Compound, Space group, Theory, Result
K14Cd9Tl21, "P-62m, #189", r2SCAN, average Bader charge of K 0.74 e; average Bader charge of Cd -0.10 e; average Bader charge of Tl -0.45 e
Sr2Au5Ga3, Ibam, r2SCAN, average Bader charge of Sr 1.47 e; average Bader charge of Au -0.84 e; average Bader charge of Ga 0.43 e